Calculations on hexagonal bismuth(III) fluoride (P6$_{3}$/mmc, #194) with r²SCAN+rVV10 yield an E$_{form}$ of -2.64 eV atom⁻¹. Experimentally, BiF3 (phase not stated) has a formation enthalpy of -900 kJ/mol (298 K). With HSE, we obtain for cubic MgRbBO$_{3}$ (P2$_{1}$3, #198) an E$_{form}$ of -2.49 eV atom⁻¹. With vdW-DF3-opt2, we obtain for cubic CdIrKH$_{6}$ (F-43m, #216) an E$_{form}$ of -0.14 eV atom⁻¹. Calculations on orthorhombic SnCs$_{2}$ICl$_{3}$ (Aem2, #39) with r²SCAN+rVV10 yield an E$_{form}$ of -1.73 eV atom⁻¹. Calculations on monoclinic Si$_{2}$P$_{4}$O$_{3}$F$_{2}$ (C2, #5) with r²SCAN yield an E$_{form}$ of -1.98 eV atom⁻¹. With r²SCAN, we obtain for orthorhombic Hg$_{2}$BiF$_{5}$ (Pmc2$_{1}$, #26) an E$_{form}$ of -1.94 eV atom⁻¹. With r²SCAN+rVV10, we obtain for monoclinic RbSeCN (Cm, #8) an E$_{form}$ of -0.39 eV atom⁻¹. With r²SCAN+rVV10, we obtain for CsBiTi2O6 (P4/mmm) an E$_{form}$ of -2.65 eV atom⁻¹.